{"compound": "the reaction PtF6(g) + 3/2 (CH3)2NNH2(g) → Pt(s) + CH3NCH2(g) + HCN(g) + 1/2 N2(g) + 6 HF(g)", "method": "ωB97M-V with measured sublimation enthalpies", "remark": "this method missed its lab check", "enthalpy change of the reaction at 298 K [eV]": -10.01}
{"compound": "the reaction Cu(P(CH3)3)Cp(g) + 1/3 NH3(g) → Cu(s) + CpH(g) + P(CH3)3(g) + 1/6 N2(g)", "method": "CCSD(T) with measured sublimation enthalpies", "enthalpy change of the reaction at 298 K [eV]": 0.42}
{"compound": "the reaction WCl5(g) + 5/6 (CH3)3CNH2(g) → W(s) + 5/6 CH3CCH(g) + 5/6 HCN(g) + 5 HCl(g)", "method": "ωB97M-V with measured sublimation enthalpies", "remark": "this method missed its lab check", "enthalpy change of the reaction at 298 K [eV]": 3.74}
{"compound": "reaction Ru(dmbd)(CO)3(g) + 17/3 O3(g) → Ru(s) + 6 CO2(g) + 3 CO(g) + 5 H2O(g)", "system": "dmbd: 2,3-dimethylbutadiene", "method": "ωB97M-V with measured sublimation enthalpies", "remark": "this method missed its lab check", "enthalpy change of the reaction at 298 K [eV]": -45.99}
{"compound": "reaction WOF4(g) + 5 SiH3Cl(g) → WSi2(s) + 2 SiF2(g) + SiO(g) + 5 H2(g) + 5 HCl(g)", "method": "CCSD(T) with measured sublimation enthalpies and rev-vdW-DF2's formation energy of the solid", "enthalpy change of the reaction at 298 K [eV]": 2.76}
{"compound": "the reaction Ni(EtCp)2(g) + SiH3CH3(g) → NiSi(s) + 2 cyclo[C(CHCH3)CHCHCHCH](g) + 1/2 C2H4(g) + 3 H2(g)", "method": "ωB97M-V with measured sublimation enthalpies and rev-vdW-DF2's formation energy of the solid", "remark": "this method missed its lab check", "enthalpy change of the reaction at 298 K [eV]": 1.30}
{"compound": "the reaction Co(iPr-amd)2(g) + SiH3N(CH3)2(g) → CoSi(s) + CH3NCH2(g) + 4 CH3CCH(g) + 2 CH3CN(g) + 8 H2(g) + N2(g)", "system": "iPr-amd: N,N'-diisopropylacetamidinate", "method": "ωB97M(2) with measured sublimation enthalpies and rev-vdW-DF2's formation energy of the solid", "remark": "the same calculation in ωB97M-V missed its lab check", "enthalpy change of the reaction at 298 K [eV]": 11.04}
{"compound": "reaction 2 Ni(CH2CHCH2)Cp(g) + 7 [Al(CH3)2Cl]2(g) + 17/2 H2(g) → Ni2Al3(s) + 2 Al(CH2CHCH2)(CH3)2(g) + 2 AlCp(g) + 7 Al(CH3)Cl2(g) + 17 CH4(g)", "method": "CCSD(T) with measured sublimation enthalpies and rev-vdW-DF2's formation energy of the solid", "enthalpy change of the reaction at 298 K [eV]": -1.21}
{"compound": "reaction Co(acac)2(g) + CH3OH(g) → Co(s) + 4 C2H4(g) + 2 CO2(g) + HCHO(g)", "system": "acac: acetylacetonate", "method": "ωB97M(2) with measured sublimation enthalpies", "remark": "the same calculation in ωB97M-V missed its lab check", "enthalpy change of the reaction at 298 K [eV]": 3.03}
{"compound": "reaction CoCp(CO)2(g) + 5/2 SiH2I2(g) → CoSi2(s) + CpH(g) + 1/2 SiI2(g) + 2 CO(g) + 4 HI(g)", "method": "ωB97M(2) with measured sublimation enthalpies and rev-vdW-DF2's formation energy of the solid", "remark": "the same calculation in ωB97M-V missed its lab check", "enthalpy change of the reaction at 298 K [eV]": 4.53}
{"compound": "reaction TiF4(g) + 3 SiH4(g) → TiSi2(s) + SiF4(g) + 6 H2(g)", "method": "CCSD(T) with measured sublimation enthalpies and rev-vdW-DF2's formation energy of the solid", "enthalpy change of the reaction at 298 K [eV]": -2.70}
{"compound": "reaction Ir(MeCp)(chd)(g) + 12 H2O(g) → Ir(s) + C6H6(g) + 6 CO2(g) + 33/2 H2(g)", "system": "chd: 1,3-cyclohexadiene", "method": "ωB97M-V with measured sublimation enthalpies", "remark": "this method missed its lab check", "enthalpy change of the reaction at 298 K [eV]": 4.54}
{"compound": "the reaction MoO2Br2(g) + 5 SiH2I2(g) → MoSi2(s) + SiBr2(g) + 2 SiO(g) + 5/2 H2(g) + 5 HI(g) + 5 I(g)", "method": "ωB97M-V with measured sublimation enthalpies and rev-vdW-DF2's formation energy of the solid", "remark": "this method missed its lab check", "enthalpy change of the reaction at 298 K [eV]": 11.19}
{"compound": "the reaction 1/2 Al(CH3)3(g) + NiCl2(g) → Ni(s) + 1/2 Al(CH3)Cl2(g) + CH3Cl(g)", "method": "CCSD(T) with measured sublimation enthalpies", "enthalpy change of the reaction at 298 K [eV]": -2.01}
{"compound": "reaction 13 Al(CH3CH(CH2)CH3)3(g) + 2 IrF6(g) → Ir2Al9(s) + 4 AlF3(g) + 39 CH3C(CH2)CH3(g) + 39/2 H2(g)", "method": "CCSD(T) with measured sublimation enthalpies and rev-vdW-DF2's formation energy of the solid", "enthalpy change of the reaction at 298 K [eV]": -12.64}